{"formula": "Ir self-diffusion along the Σ5 (001) twist grain boundary in fcc Ir", "xc": "RPBE", "remark": "the same calculation in r2SCAN missed its lab check; may depend on the cell's width", "activation energy in the easiest direction minus the bulk's [eV]": -2.00}
{"formula": "Mo self-diffusion along the metastable form of the coincidence interface of Mo(110) with two sheets of graphene", "case": "16:22 coincidence cell, 6.2° rotation, graphene strained -0.1% and -2.6%", "xc": "r2SCAN+rVV10", "remark": "the same calculation in r2SCAN missed its lab check; an idealized interface; the saddle lies below the minimum in this method, so it's no true barrier; the clean interface may be only metastable", "activation energy in the easiest direction minus the bulk's [eV]": -2.25}